Simulation summary

Sc3AlIn2N6 (C2/m, no. 12) was studied in CHGNet 0.3.0+D3(BJ) (machine-learned potential), where its average volume per atom equals 11.1 Å3/atom. Within GGA-PBE, AgGa2 (P4/mmm, no. 123) (remark: without LO-TO splitting) is found to have a top zone-centre optical mode of 213 1/cm.